La2GaAl2Si (space group P-6m2) / r2SCAN meta-GGA / ΔEf -0.72 eV/atom
Y4Rh3Ga (space group Pmm2) / r2SCAN meta-GGA / ΔEf -0.80 eV/atom
trinickel disulphide (space group P-42_1m) / r2SCAN meta-GGA / ΔEf -0.39 eV/atom; vs expt.: Ni3S2 (R32): formation enthalpy -47.5 kcal/mol (298 K, H2-H2S equilibrium)
La2CoO5 (space group P1) / r2SCAN+U / ΔEf -2.71 eV/atom
Ag4Au3 (space group Immm) / r2SCAN meta-GGA / ΔEf -0.07 eV/atom
Mg8Zn3Ga2 (space group Cmmm) / r2SCAN meta-GGA / ΔEf -0.06 eV/atom
Mg2RhZn3 (space group R-3m) / r2SCAN meta-GGA / ΔEf -0.40 eV/atom
Cs3SrMn2Br9 (space group P-3m1) / r2SCAN+U+rVV10 / ΔEf -1.83 eV/atom
CoIrSi (space group P4/nmm) / r2SCAN meta-GGA / ΔEf -0.37 eV/atom
RbSrRhF6 (space group Imma) / r2SCAN meta-GGA / ΔEf -2.90 eV/atom
Tl2Ba2CuO6 (space group I4/mmm) / r2SCAN meta-GGA / ΔEf -1.60 eV/atom
Cs2La2HfS6 (space group C2/m) / r2SCAN+rVV10 / ΔEf -2.08 eV/atom
C17H18N2O2 (space group P-1) / r2SCAN+rVV10 / ΔEf -0.12 eV/atom
TeSe (space group Pmmn) / r2SCAN+rVV10 / ΔEf 0.11 eV/atom
CsTlNpBr6 (space group P-31c) / r2SCAN+U / ΔEf -1.60 eV/atom
Ni9IrPt2 (space group P4/mmm) / r2SCAN meta-GGA / ΔEf -0.05 eV/atom
Na3Sc3GeO8 (space group R-3m) / r2SCAN meta-GGA / ΔEf -2.85 eV/atom
Cs2InSn2Br7 (space group I4/mmm) / r2SCAN+rVV10 / ΔEf -1.18 eV/atom
Ba8P3NBr4 (space group R-3m) / r2SCAN+rVV10 / ΔEf -1.73 eV/atom
KTl3Mo2O8 (space group P-3m1) / r2SCAN meta-GGA / ΔEf -1.83 eV/atom
Bi2InO6 (space group P321) / r2SCAN meta-GGA / ΔEf -1.18 eV/atom
Gd2RuSi2 (space group C2/m) / r2SCAN meta-GGA / ΔEf -0.86 eV/atom
CrMn2Fe (space group Fm-3m) / r2SCAN meta-GGA / ΔEf 0.05 eV/atom
Sr(BF4)3 (space group P6_3/m) / r2SCAN meta-GGA / ΔEf -3.09 eV/atom
Rh4Ir5 (space group I4/mmm) / r2SCAN meta-GGA / ΔEf -0.02 eV/atom
Ca4PdSn8 (space group Pmm2) / r2SCAN meta-GGA / ΔEf -0.49 eV/atom
ZrOsSi (space group Pnma) / r2SCAN meta-GGA / ΔEf -0.91 eV/atom
K3Cu2PdF9 (space group P4/mmm) / r2SCAN meta-GGA / ΔEf -2.27 eV/atom
K2HgTiS4 (space group I-4) / r2SCAN+rVV10 / ΔEf -1.19 eV/atom
scheelite-type sodium lanthanum double tungstate (space group I-4) / r2SCAN meta-GGA / ΔEf -2.75 eV/atom
Yb2W2C3 (space group C2/m) / r2SCAN meta-GGA / ΔEf -0.27 eV/atom
Cs6PbS4 (space group P6_3mc) / r2SCAN+rVV10 / ΔEf -1.21 eV/atom